Relaxed structures from a DFT study of the aqueous equilibrium [Mn(H2O)6]³⁺ + NO3⁻ ⇌ [Mn(NO3)(H2O)5]²⁺ + H2O; ligand, in any protonation state: nitrate

They can include metastable forms and fragments. Learned potentials proposed many of the starting structures.

A dissolved species (10 H, 1 Mn, 1 N and 8 O atoms, charge +2, quintet), relaxed in B3LYP-D4 in a continuum of water:
20
pbc="F F F"
Mn -0.089 0.124 0.161
O 1.521 0.715 -0.67
N 2.204 0.137 -1.649
O 3.352 0.505 -1.777
O 1.644 -0.691 -2.357
O -0.928 2.126 0.007
O 0.665 -1.895 0.421
O 0.77 0.614 1.906
O -1.706 -0.392 1.159
O -0.932 -0.363 -1.563
H -1.629 -1.044 -1.528
H 0.254 -2.607 -0.096
H -1.204 2.564 0.83
H 1.501 1.259 1.882
H -2.535 0.066 0.924
H 0.741 -2.228 1.331
H -1.66 2.25 -0.621
H -0.247 -0.667 -2.202
H 0.178 0.876 2.635
H -1.902 -1.347 1.207

A dissolved species (10 H, 1 Mn, 1 N and 8 O atoms, charge +2, quintet), relaxed in B3LYP-D4 in a continuum of water:
20
pbc="F F F"
Mn -0.279 0.215 -0.036
O 2.019 -0.073 0.185
N 2.682 -1.119 0.139
O 3.877 -1.17 0.28
O 2.051 -2.259 -0.078
O -0.289 0.051 1.98
O -2.401 0.462 -0.024
O 0.031 0.503 -2.011
O -0.343 -1.583 -0.327
O 0.022 2.158 0.212
H -2.741 1.356 -0.202
H -0.314 2.781 -0.458
H -0.237 1.351 -2.408
H 0.388 -0.535 2.367
H -0.934 -2.066 0.28
H -0.198 2.529 1.087
H 1.014 -2.054 -0.181
H -2.917 -0.141 -0.586
H -0.292 -0.202 -2.6
H -1.14 -0.202 2.382

A dissolved species (8 H, 1 Mn, 1 N and 7 O atoms, charge +2, quintet), relaxed in B3LYP-D4 in a continuum of water:
17
pbc="F F F"
Mn 0.093 -0.102 -0.011
O 2.045 0.728 1.153
N 1.75 1.793 0.591
O 0.686 1.714 -0.197
O 2.323 2.843 0.695
O -0.795 0.33 1.715
O -0.247 -1.993 0.309
O 1.238 -0.608 -1.54
O -1.66 0.329 -1.114
H -0.451 -0.095 2.523
H -1.767 0.242 1.733
H -0.256 -2.629 -0.433
H -0.977 -2.232 0.913
H 0.979 -1.381 -2.078
H 1.478 0.106 -2.161
H -2.417 -0.276 -1.03
H -2.022 1.231 -1.068

A dissolved species (10 H, 1 Mn, 1 N and 8 O atoms, charge +2, quintet), relaxed in B3LYP-D4 in a continuum of water:
20
pbc="F F F"
Mn -0.236 0.029 0.098
O 0.061 1.018 -1.505
N 1.071 0.929 -2.357
O 1.212 1.872 -3.106
O 1.769 -0.078 -2.351
O 0.309 -1.682 -0.733
O -2.295 -0.356 -0.493
O -0.854 1.758 0.902
O -0.639 -0.864 1.805
O 1.777 0.395 0.823
H -2.54 -1.277 -0.681
H 2.381 -0.363 0.897
H -0.442 2.577 0.568
H 0.119 -1.234 2.296
H 0.998 -1.52 -1.417
H -0.86 1.815 1.875
H 0.639 -2.375 -0.131
H -1.34 -1.544 1.791
H -3.003 0.001 0.071
H 1.874 0.9 1.647

A dissolved species (10 H, 1 Mn, 1 N and 8 O atoms, charge +2, quintet), relaxed in B3LYP-D4 in a continuum of water:
20
pbc="F F F"
Mn -0.252 0.211 -0.088
O 2.037 -0.117 0.019
N 2.667 -1.182 0.082
O 3.861 -1.254 0.221
O 2.001 -2.318 -0.015
O -0.247 0.116 1.916
O -2.347 0.696 -0.124
O -0.081 0.351 -2.089
O -0.378 -1.598 -0.251
O 0.145 2.154 0.003
H -2.838 0.462 -0.93
H 0.943 2.431 0.492
H -0.281 1.21 -2.503
H -0.61 0.878 2.403
H -1.011 -2.032 0.349
H -0.582 2.739 0.285
H 0.966 -2.095 -0.111
H -2.884 0.374 0.621
H -0.518 -0.337 -2.621
H -0.592 -0.69 2.339

A dissolved species (8 H, 1 Mn, 1 N and 7 O atoms, charge +2, quintet), relaxed in B3LYP-D4 in a continuum of water:
17
pbc="F F F"
Mn -0.068 -0.019 -0.029
O -0.474 -1.53 -1.812
N 0.576 -2.075 -1.427
O 1.135 -1.482 -0.388
O 1.092 -3.046 -1.905
O 0.872 1.093 -1.392
O 1.111 0.561 1.607
O -1.218 -1.231 1.062
O -1.409 1.372 0.148
H 2.056 0.33 1.621
H -2.158 -1.304 0.811
H 0.332 1.458 -2.119
H -1.968 1.378 0.949
H 1.42 1.825 -1.049
H -1.19 -1.095 2.027
H 1.039 1.471 1.942
H -1.148 2.293 -0.045

A dissolved species (10 H, 1 Mn, 1 N and 8 O atoms, charge +2, quintet), relaxed in B3LYP-D4 in a continuum of water:
20
pbc="F F F"
Mn -0.039 -0.228 -0.127
O 1.069 1.002 -1.078
N 1.283 2.286 -0.837
O 0.48 2.906 -0.148
O 2.273 2.761 -1.35
O 1.43 -1.557 -0.388
O -1.498 1.086 0.08
O 0.802 0.345 1.798
O -1.08 -1.623 0.797
O -0.93 -0.911 -1.993
H 1.444 -2.324 0.214
H 2.339 -1.204 -0.428
H -1.122 1.996 0.132
H -2.09 0.962 0.845
H 1.259 -0.344 2.309
H 0.216 0.802 2.424
H -1.922 -1.893 0.383
H -1.253 -1.485 1.747
H -0.785 -1.837 -2.251
H -1.877 -0.739 -2.129

A dissolved species with 12 outer waters (34 H, 1 Mn, 1 N and 20 O atoms, charge +2, quintet), relaxed in B3LYP-D4 in a continuum of water:
56
pbc="F F F"
Mn 0.188 -0.408 -0.538
O 1.905 -0.014 -1.41
N 2.801 -0.849 -1.862
O 3.755 -0.35 -2.45
O 2.656 -2.048 -1.677
O -0.685 1.016 -1.939
O 0.887 -1.932 0.994
O 0.777 0.974 0.701
O -1.552 -0.613 0.347
O -0.213 -1.851 -1.789
H -1.191 -1.933 -2.08
H 0.694 -2.833 0.637
H -0.606 1.936 -1.583
H 1.764 0.912 0.951
H -2.273 0.089 0.263
H 0.362 -1.825 1.817
H -1.634 0.893 -2.186
H 0.09 -2.746 -1.473
H 0.25 1.159 1.539
H -1.485 -0.851 1.316
O -0.252 3.34 -0.603
H 0.445 2.856 -0.123
H 0.175 4.137 -1.004
O -0.623 1.602 2.84
H -0.111 2.112 3.486
H -1.254 2.242 2.421
O 0.653 -4.109 -0.581
H 0.125 -4.909 -0.441
H 1.605 -4.368 -0.469
O 3.305 0.787 1.254
H 3.55 1.154 2.117
H 3.529 -0.173 1.304
O 0.915 5.539 -1.736
H 0.426 6.361 -1.574
H 0.966 5.471 -2.703
O -2.65 -2.016 -2.602
H -3.203 -2.538 -2
H -3.009 -1.095 -2.556
O 3.308 -4.519 -0.073
H 3.479 -5.225 0.568
H 3.519 -3.687 0.405
O 3.588 -1.993 1.321
H 3.825 -2.236 2.229
H 2.599 -1.993 1.301
O -3.337 0.61 -2.414
H -3.602 0.894 -1.507
H -3.866 1.125 -3.041
O -2.174 3.216 1.289
H -2.573 4.059 1.553
H -1.505 3.425 0.586
O -3.5 1.137 0.234
H -4.245 0.867 0.793
H -3.132 1.968 0.635
O -0.98 -1.104 2.878
H -1.576 -1.515 3.522
H -0.91 -0.149 3.113

A dissolved species with 12 outer waters (34 H, 1 Mn, 1 N and 20 O atoms, charge +2, quintet), relaxed in B3LYP-D4 in a continuum of water:
56
pbc="F F F"
Mn 0.492 -0.606 1.352
O 2.516 -1.034 2.26
N 3.326 -1.933 1.872
O 4.531 -1.797 2.1
O 2.892 -2.942 1.273
O -0.362 -0.471 3.093
O -1.458 -0.297 0.332
O 1.338 -0.711 -0.38
O 0.257 -2.546 1.438
O 0.861 1.32 1.412
H -2.117 0.237 0.84
H 0.918 1.722 0.497
H 1.31 0.183 -0.842
H -1.159 -1.103 3.19
H -0.54 -2.935 0.978
H 0.179 1.817 1.962
H 1.108 -3.002 1.227
H -1.411 0.129 -0.564
H 0.916 -1.417 -1.001
H -0.677 0.459 3.292
O 0.287 -2.485 -1.884
H -0.147 -2.018 -2.644
H -0.437 -2.89 -1.38
O -2.148 -2.93 0.537
H -2.604 -3.469 -0.127
H -2.135 -2.001 0.211
O 3.353 -0.165 -3.15
H 3.316 0.803 -2.979
H 3 -0.574 -2.344
O -3.264 1.273 1.683
H -3.91 0.799 2.231
H -3.794 1.842 1.101
O 3.077 2.605 -2.792
H 3.789 3.113 -2.37
H 2.882 3.077 -3.618
O -0.723 -1.002 -3.916
H 0.086 -0.79 -4.46
H -1.375 -1.374 -4.529
O 1.57 -0.495 -5.207
H 1.587 0.339 -5.702
H 2.231 -0.375 -4.476
O 1.036 1.766 -1.168
H 0.181 1.662 -1.651
H 1.705 2.164 -1.772
O -1.021 2.082 3.028
H -1.909 2.004 2.61
H -1.054 2.801 3.71
O -2.346 -2.136 3.243
H -2.444 -2.509 2.34
H -3.194 -1.708 3.438
O -1.344 0.908 -2.104
H -2.118 1.431 -2.362
H -1.196 0.249 -2.831
O -1.021 4.027 4.92
H -1.067 4.924 4.551
H -1.771 3.977 5.533
